Simulation summary

NaCuS in P213 by GGA-PBEsol => shear modulus of elasticity 13 GPa, elastic modulus (E) 35 GPa
LuBiS3 in C2/m by HSE => calculated direct band gap 2.49 eV
Mg₉W₁₂(OH)₂S₂₄Br₁₆ in P3 by HSE => calculated E_gap 1.35 eV
(021) YAu₃ surface in Pmmn by r²SCAN => surface energy 0.95 J/m²